Within r2SCAN meta-GGA, an O atom (bonded to 1 In, 1 Ga and 1 Zn; 3.69 Å from the defect) at an O vacancy (charge +2; the missing O was bonded to 2 In, 1 Ga and 1 Zn; nearest metals Zn at 1.9 Å, Ga at 2.0 Å, In at 2.3 Å, In at 3.1 Å and In at 3.6 Å) in amorphous InGaZnO₄ with a low mass density of 5.24 g cm⁻³ (remark: not checked against measurements; a learned potential made the glass; includes a lasting rearrangement of the glass; without the cell's charged background, about 0.2 eV higher per unit of positive charge; with the core hole its sign may differ) is found to have an O 1s XPS binding energy shift (initial-state approximation) referenced to the mean of all O sites in the defect-free film of -0.43 eV and an initial-state chemical shift of the O 1s XPS binding energy from the same atom's defect-free value of -0.56 eV.